{"compound": "4H polytype of SiC containing 10^17.7 Al dopant atoms/cm³ after 1400 °C growth in a 10^−2.5 bar hydrogen ambient with anion share 1 followed by annealing at 1400 °C", "method": "VASP (PBEsol with hybrid band edges)", "remark": "hydrogen from H2 or its compound with the anion, whichever gives it the lower chemical potential", "log₁₀ of the valence-band hole concentration in cm⁻³": 15.69, "common logarithm of the compensating charge per cubic centimetre": 12.42, "log₁₀ of the solubility C_sol in cm⁻³": 19.02, "supersaturation expressed as a chemical potential difference [eV]": -0.822}
{"compound": "magnesium-doped CuScO2 with a dopant concentration of 10^19.8 cm⁻³, annealed at 400 °C after growth at 1100 °C, an anion share of 0.45, a copper share of 1 and a hydrogen partial pressure of 10^−2 bar", "method": "HSE06 defect energies in mass-action equilibrium", "remark": "hydrogen from H2 or its compound with the anion, whichever gives it the lower chemical potential", "log₁₀ of the valence-band hole concentration in cm⁻³": 18.92}
{"compound": "GeSi alloy (Si fraction: 50%, dopant: Ga, doping level: 10^20.1/cm³, growth temperature: 900 °C)", "method": "HSE with exchange set by host (25% Si, 33% Ge)", "log₁₀ of the valence-band hole concentration in cm⁻³": 20.10, "acceptor transition level relative to the VBM [eV]": 0.0306, "supersaturation expressed as a chemical potential difference [eV]": -0.0990}
{"compound": "InP:Mg (N_Mg = 10^19.6 cm⁻³, T_growth = 1000 °C, anion share = 0.7)", "method": "VASP (PBEsol with hybrid band edges)", "log₁₀ of the valence-band hole concentration in cm⁻³": 18.36, "log₁₀ of the solubility C_sol in cm⁻³": 19.05, "supersaturation expressed as a chemical potential difference [eV]": 0.109}
{"compound": "Si, doped with 10^19.4 cm⁻³ Ga, grown at 1200 °C with 10^−1.5 bar of hydrogen, annealed at 650 °C", "method": "HSE (25% exact exchange in Si, 33% in Ge) defect energies with mass action", "log₁₀ of the valence-band hole concentration in cm⁻³": 19.40, "log₁₀ of the solubility C_sol in cm⁻³": 20.06, "supersaturation expressed as a chemical potential difference [eV]": -0.341}
{"compound": "germanium containing 10^19.75 aluminum atoms per cm³, grown in a 10^−1.5 bar hydrogen atmosphere at 675 °C and then heat-treated at 675 °C", "method": "VASP (PBEsol with hybrid band edges)", "log₁₀ of the valence-band hole concentration in cm⁻³": 19.75, "log₁₀ of the solubility C_sol in cm⁻³": 20.20, "supersaturation expressed as a chemical potential difference [eV]": -0.222}
{"compound": "GaAs with 50% InAs, doped with 10^20.1 cm⁻³ Hg, grown at 900 °C with anion share 0.75", "method": "VASP (PBEsol)", "log₁₀ of the valence-band hole concentration in cm⁻³": 20.10, "supersaturation expressed as a chemical potential difference [eV]": 0.240}
{"compound": "CdTe:As (N_As = 10^17.3 cm⁻³, T_growth = 500 °C, anion share = 0.1)", "method": "VASP (PBEsol with hybrid band edges)", "log₁₀ of the valence-band hole concentration in cm⁻³": 16.52, "acceptor transition level relative to the VBM [eV]": 0.0729, "log₁₀ of the solubility C_sol in cm⁻³": 17.88, "supersaturation expressed as a chemical potential difference [eV]": -0.138}
{"compound": "crystal of GaP with zinc doping of 10^17.6 per cm³, thermally annealed at 500 °C following 900 °C growth at anion share 0.3 under hydrogen at 10^−2 bar", "method": "Our DFT code (r²SCAN)", "log₁₀ of the valence-band hole concentration in cm⁻³": 17.53, "acceptor transition level relative to the VBM [eV]": 0.0431, "supersaturation expressed as a chemical potential difference [eV]": -1.09}
{"compound": "ZnTe, doped with 10^16 cm⁻³ Li, grown at 560 °C with anion share 1 and 10^−1 bar of hydrogen, annealed at 500 °C", "method": "VASP (PBEsol with hybrid band edges)", "log₁₀ of the valence-band hole concentration in cm⁻³": 16.29, "common logarithm of the compensating charge per cubic centimetre": 13.37, "supersaturation expressed as a chemical potential difference [eV]": -0.745}
{"compound": "Si:B (N_B = 10^20 cm⁻³, T_growth = 1200 °C)", "method": "Our DFT code (r²SCAN)", "log₁₀ of the valence-band hole concentration in cm⁻³": 20.00, "supersaturation expressed as a chemical potential difference [eV]": -0.0717}
{"compound": "SnSe:Na (N_Na = 10^18.92 cm⁻³, T_growth = 350 °C, anion share = 1)", "method": "VASP (PBEsol with hybrid band edges)", "log₁₀ of the valence-band hole concentration in cm⁻³": 18.93, "common logarithm of the compensating charge per cubic centimetre": 12.53, "log₁₀ of the solubility C_sol in cm⁻³": 19.62, "supersaturation expressed as a chemical potential difference [eV]": -0.184}
{"compound": "MoSe2, doped with 10^20.7 cm⁻³ Nb, grown at 700 °C with anion share 1", "method": "VASP (PBEsol with hybrid band edges)", "log₁₀ of the valence-band hole concentration in cm⁻³": 20.70, "acceptor transition level relative to the VBM [eV]": 0.147, "log₁₀ of the solubility C_sol in cm⁻³": 20.08, "supersaturation expressed as a chemical potential difference [eV]": 0.426}
{"compound": "WS2:Ta (N_Ta = 10^18 cm⁻³, T_growth = 650 °C, anion share = 0.3)", "method": "Our DFT code (r²SCAN)", "log₁₀ of the valence-band hole concentration in cm⁻³": 17.55, "supersaturation expressed as a chemical potential difference [eV]": -0.996}
{"compound": "MoS2:Nb (N_Nb = 10^17 cm⁻³, T_growth = 700 °C, anion share = 0)", "method": "VASP (PBEsol)", "log₁₀ of the valence-band hole concentration in cm⁻³": 16.86, "supersaturation expressed as a chemical potential difference [eV]": -0.845}
{"compound": "crystal of GaSb with beryllium doping of 10^20.05 per cm³, thermally annealed at 400 °C following 700 °C growth at anion share 0.7 under hydrogen at 10^−1 bar", "method": "VASP (PBEsol with hybrid band edges)", "log₁₀ of the valence-band hole concentration in cm⁻³": 20.05, "acceptor transition level relative to the VBM [eV]": 0.0101, "common logarithm of the compensating charge per cubic centimetre": 17.13, "log₁₀ of the solubility C_sol in cm⁻³": 20.00, "supersaturation expressed as a chemical potential difference [eV]": 0.0273}